Calculated properties

Bi2PY3(10-10) surface in P-3m1, 14.6 Å film by HSE06 (remark: doubtful: it includes the strain energy of another functional's geometry) → specific surface energy 1.3 J/m^2
Hf2ZrNbN3 in R3m, (11-20) surface, 7.9 Å film by LDA (remark: doubtful: it includes the strain energy of another functional's geometry) → specific surface energy 2.7 J/m^2
GaAl2P2Sb in Cm, (010) surface, 10.0 Å film by MACE-MPA-0 (machine-learned potential) → specific surface energy 0.6 J/m^2
AlGe2V8(0 0 1) surface in C2/m, 5.6 Å film by r2SCAN+D3(BJ)-ATM (remark: doubtful: it includes the strain energy of another functional's geometry) → specific surface energy 2.9 J/m^2
C3Ta2Ti2(0 0 1) surface in C2/m, 5.2 Å film by rMS-RPBEl (remark: doubtful: it includes the strain energy of another functional's geometry) → specific surface energy 2.3 J/m^2
LiMgInO3 in Imm2, (010) surface, 4.3 Å film by r2SCAN → specific surface energy 1.0 J/m^2
Ga3Ge2IrMg3(10-10) surface in P-62m, 17.7 Å film by MACE-MPA-0 (machine-learned potential) → specific surface energy 0.7 J/m^2
VAu8 in I4/mmm, (001) surface, 8.0 Å film by PBEsol (remark: not the ground state) → specific surface energy 1.3 J/m^2
Nb11Ta(0 0 1) surface in Immm, 9.8 Å film by PBEsol → specific surface energy 2.6 J/m^2
AlNNbTi(11-20) surface in P-6m2, 6.0 Å film by SevenNet-l3i5 (machine-learned potential) → specific surface energy 1.8 J/m^2
Co5Te6 in R-3, (10-11) surface, 5.4 Å film by HSE06 (remark: doubtful: it includes the strain energy of another functional's geometry) → specific surface energy 0.7 J/m^2
SbSiTi(1 0 0) surface in P4/nmm, 10.8 Å film by SOGGA (remark: doubtful: it includes the strain energy of another functional's geometry) → specific surface energy 1.8 J/m^2
Cu2F8Zr(1 0 1) surface in I422, 4.7 Å film by r2SCAN → specific surface energy 0.4 J/m^2
Nb5Se4(1 1 0) surface in I4/m, 20.9 Å film by HSE03 (remark: doubtful: it includes the strain energy of another functional's geometry) → specific surface energy 0.6 J/m^2
VCrRuGa in F-43m, (110) surface, 8.4 Å film by rev-vdW-DF2 (remark: doubtful: it includes the strain energy of another functional's geometry) → specific surface energy 2.3 J/m^2
CuPt(1 1 0) surface in Pmc21, 7.9 Å film by PBEsol → specific surface energy 2.1 J/m^2
BeCdHgS3(11-20) surface in P3m1, 7.8 Å film by vdW-DF3-opt1 (remark: doubtful: it includes the strain energy of another functional's geometry) → specific surface energy 0.3 J/m^2
BeCd2SeTe2(1 0 0) surface in I-4m2, 6.4 Å film by rev-vdW-DF2 (remark: doubtful: it includes the strain energy of another functional's geometry) → specific surface energy 0.4 J/m^2
Sc5SnTe5(0 1 0) surface in C2/m, 8.7 Å film by PBEsol → specific surface energy 0.5 J/m^2
CaCs2I4(1 0 0) surface in I4/mmm, 6.0 Å film by SevenNet-0 (machine-learned potential) → specific surface energy 0.0 J/m^2
BaCuScTe3(0 1 0) surface in P21/m, 8.5 Å film by AM05 (remark: doubtful: it includes the strain energy of another functional's geometry) → specific surface energy 0.4 J/m^2
AuCl2K(1 0 0) surface in C2/m, 4.1 Å film by GAM → specific surface energy 0.1 J/m^2
BeTe3Zn2(1 0 0) surface in Imm2, 4.2 Å film by MS0 (remark: doubtful: it includes the strain energy of another functional's geometry) → specific surface energy 0.3 J/m^2
YFe4As2 in P42/mnm, (100) surface, 3.6 Å film by PBEsol+SOC → specific surface energy 1.9 J/m^2
EuIrSn2(0 1 0) surface in Cmcm, 11.0 Å film by PBEsol → specific surface energy 0.8 J/m^2
Zr2Ti2C3N in R-3m, (11-20) surface, 7.9 Å film by r2SCAN → specific surface energy 3.1 J/m^2
BaPPd(11-20) surface in P-6m2, 8.3 Å film by r2SCAN+SOC (remark: doubtful: it includes the strain energy of another functional's geometry) → specific surface energy 0.9 J/m^2
α-tellurium dioxide(1 0 1) surface in P41212, 12.2 Å film by LDA (remark: doubtful: it includes the strain energy of another functional's geometry) → specific surface energy 0.5 J/m^2
Zr2AuAg in P4/mmm, (110) surface, 8.6 Å film by PET-OMat-S (machine-learned potential) → specific surface energy 1.3 J/m^2
As2InRbZn(1 0 0) surface in C2/m, 20.2 Å film by optB88-vdW (remark: doubtful: it includes the strain energy of another functional's geometry) → specific surface energy 0.5 J/m^2
Li2MgO4Ti(1 0 0) surface in I-4m2, 8.1 Å film by MACE-MPA-0 (machine-learned potential) → specific surface energy 0.5 J/m^2
AuCsSSe2(0 0 1) surface in C2/c, 3.5 Å film by optB88-vdW (remark: doubtful: it includes the strain energy of another functional's geometry) → specific surface energy 0.2 J/m^2